{"formula": "Ag₂AlGaO₄", "sg": "R3̄m, #166", "case": "(2+2) SL", "xc": "MACE-MPA-0 (machine-learned potential)", "enthalpy of formation [eV atom⁻¹]": -1.7}
{"formula": "MgMnW₂O₈", "sg": "P2, #3", "case": "(1+1) SL", "xc": "HISS", "remark": "not the ground state", "directional harmonic mean hole mass ⟨1/m_h*⟩⁻¹ [m₀]": 2.164, "max. atomic spin moment m_s [μ_B]": 4.404}
{"formula": "Na2TiAlTe4", "sg": "P-3m1", "case": "2 + 2 superlattice", "xc": "vdW-DF2", "density of states N(E) averaged over approximately E_F ± 0.4 eV [states/eV per atom]": 0.453, "spin polarisation in the vicinity of the Fermi level [%]": 74.04, "max. atomic spin moment m_s [μ_B]": 0.882}
{"formula": "SnGeS2", "sg": "P21/c", "case": "2 + 2 superlattice", "xc": "rev-vdW-DF2", "conduction-band effective mass [m₀]": 0.28}
{"formula": "FrCsPtH₂", "sg": "I4mm, #107", "case": "(1+1) SL", "xc": "r2SCAN", "volume per atom [A^3/atom]": 27}
{"formula": "B₂AsP", "sg": "P4̄m2, #115", "case": "(2+2) SL", "xc": "MGGAC", "conduction-band effective mass [m₀]": 0.33}
{"formula": "BaLu2O2", "sg": "I4/mmm", "xc": "r2SCAN", "enthalpy of formation [eV atom⁻¹]": -2.5}
{"formula": "ordered AlSb₀.₅As₀.₅", "sg": "Cmmm, #65", "case": "(3+3) SL", "xc": "PBEsol+D3(BJ)", "strong optical absorption onset E_onset at 10 μm⁻¹ [eV]": 2.304, "reflectance R at λ = 589 nm [%]": 37.77, "real refractive index (589 nm)": 4.173, "imaginary part of the refractive index at 589 nm": 0.247, "real refractive index (193 nm)": 0.931, "imaginary part of the refractive index at 193 nm": 2.427}
{"formula": "Ti₄CO₂N", "sg": "P4/mmm, #123", "case": "(1+1) SL", "xc": "r2SCAN", "enthalpy of formation [eV atom⁻¹]": -2.1}
{"formula": "Ti4ZnGaN2", "sg": "P-3m1", "case": "2 + 2 superlattice", "xc": "r2SCAN", "density of states N(E) averaged over approximately E_F ± 0.4 eV [states/eV per atom]": 0.438}
{"formula": "PdNiSi", "sg": "P4/nmm, #129", "xc": "MN12-SX", "density of states N(E) averaged over approximately E_F ± 0.4 eV [states/eV per atom]": 0.113}
{"formula": "ordered YSn₀.₅Ge₀.₅", "sg": "Amm2, #38", "case": "(3+3) SL", "xc": "PBEsol", "volume per atom [A^3/atom]": 24}